DFT results

Formula	Symmetry	Case	Method	Remark	G_ball/W [G₀/nm]	Sharvin conductance per unit area [×10¹⁵ S/m²]	Ballistic conductance per unit area normalised by its bulk value	Conductivity normalised by its bulk value at the same constant τ	Ballistic conductance normalized to the clean-film value in the same crystallographic direction
orthorhombic titanium disilicide (TiSi2)	#70	freestanding (010) thin film (t = 0.62 nm), j ∥ [100], 300 K, a < b < c setting, 9 layers of atoms, top and bottom cleaved 0.72 Å beyond the next Ti layer to expose Si, top covered with an ordered array of 4.9 O adatoms per nm²	PBEsol on rescaled r²SCAN geometries	not checked against measurements; very sensitive to the Fermi level	1.63	0.205	0.305	0.116	0.407